Computed values

Q: What does HSE give for Li2LuScO4 (space group P2/c)?
A: The theoretical band gap is 6.02 eV.